{"compound": "Ta3W2Co", "space_group": "#123", "system": "same cell size and shape as Ta3W2Mo", "method": "r²SCAN", "mean distance to the nearest neighbour [Å]": 2.777, "mean distance from the Co site to its 8 nearest neighbours [Å]": 2.749}
{"compound": "Ca6SeSTe4", "space_group": "#12", "system": "same cell size and shape as Sr6SeSTe4", "method": "r²SCAN", "mean distance to the nearest neighbour [Å]": 3.219, "mean distance from the Ca site to its 6 nearest neighbours [Å]": 3.263}
{"compound": "Ga3NPSb", "space_group": "#156", "system": "applied [0001]–[11-20] shear of +1.5%", "method": "r²SCAN", "mean distance to the nearest neighbour [Å]": 2.212, "shortest distance from Sb to its first shell of neighbours [Å]": 2.529, "longest distance from Sb to its first shell of neighbours [Å]": 2.697}
{"compound": "Y2Ni2Si", "space_group": "#71", "system": "same cell size and shape as Sc2Ni2Si", "method": "r²SCAN", "mean distance to the nearest neighbour [Å]": 2.474, "mean distance from the Y site to its 15 nearest neighbours [Å]": 2.978}
{"compound": "Sn7Se2Te5", "space_group": "#12", "system": "applied [100]–[010] shear of +4.5%", "method": "r²SCAN", "mean distance to the nearest neighbour [Å]": 3.033, "shortest distance from Se to its first shell of neighbours [Å]": 2.947, "longest distance from Se to its first shell of neighbours [Å]": 3.206}
{"compound": "Ca2AuO2Cl", "space_group": "#166", "system": "same cell size and shape as Ca2AuO2Br", "method": "r²SCAN", "mean distance to the nearest neighbour [Å]": 2.287, "mean distance from the Cl site to its 18 nearest neighbours [Å]": 3.462}
{"compound": "Sn2STe", "space_group": "#166", "system": "same cell size and shape as Pb2STe", "method": "r²SCAN", "mean distance to the nearest neighbour [Å]": 3.100, "mean distance from the Sn site to its 6 nearest neighbours [Å]": 3.128}
{"compound": "FrYSe2", "space_group": "#166", "system": "uniaxially strained by +1.6% along [11-20], zero transverse strain", "method": "HSE", "mean distance to the nearest neighbour [Å]": 3.090, "shortest distance from Fr to its first shell of neighbours [Å]": 3.659, "longest distance from Fr to its first shell of neighbours [Å]": 3.683}